Calculated properties

With r²SCAN + T-matrix and Boltzmann transport, we obtain for Li on C's site in 3C-SiC (F-43m) (charge +1, 2 unpaired electrons, Li relaxed off the site, like an interstitial beside a vacancy, no free-carrier scattering, 1e20 defects/cm³) (remark: this method missed its lab check on dopants that give free carriers; the defect's scattering is probably a little low; leaves out scattering by the defect's spin or reorientation; may not be converged in the phonon mesh; rough, as a distortion around the defect is nearly unstable) a lattice thermal conductivity at 200 K of 118 W/(m K), a lattice thermal conductivity at 400 K of 94.9 W/(m K) and a lattice thermal conductivity at 600 K of 77.3 W/(m K).